First-principles data

Crystal	Symmetry	Case	Theory	Result
Ni3Zn3Ga	R-3m	-	PBEsol+DMFT	largest lasting moment of a d shell in the paramagnet 0.049 μB; largest instantaneous moment of a d shell 0.908 μB; mass enhancement of the quasiparticles 1.173
MnFeAs	F-43m	Zn_Mn, substituted fraction x = 1/8	PBEsol+DMFT	largest lasting moment of a d shell in the paramagnet 3.073 μB; largest instantaneous moment of a d shell 3.369 μB
Y3RhIn3Ge2	P-62m	-	PBEsol+DMFT	largest lasting moment of a d shell in the paramagnet 0.022 μB; largest instantaneous moment of a d shell 1.169 μB; mass enhancement of the quasiparticles 1.013
Y2CrPt3Si4	P-4m2	-	PBEsol+DMFT	largest lasting moment of a d shell in the paramagnet 2.818 μB; largest instantaneous moment of a d shell 3.234 μB
χ-WCo3	-	Li_Co, substituted fraction x = 1/18	PBEsol+DMFT	largest lasting moment of a d shell in the paramagnet 0.244 μB; largest instantaneous moment of a d shell 1.464 μB
Ti4CrPd3 (110) surface	P4/mmm	4.1 Å thick	PBEsol+DMFT	largest lasting moment of a d shell in the paramagnet 0.702 μB; largest instantaneous moment of a d shell 2.103 μB; mass enhancement of the quasiparticles 1.569
mercury telluride	P3221	Fe_Hg, substituted fraction x = 1/12	PBEsol+DMFT	largest lasting moment of a d shell in the paramagnet 3.891 μB; largest instantaneous moment of a d shell 3.918 μB
Fe3PtNi4	Pmmm	Vac_Fe⁰ (site 3 of 3), supercell size: 32 atoms	PBEsol+DMFT	largest lasting moment of a d shell in the paramagnet 2.631 μB; largest instantaneous moment of a d shell 2.820 μB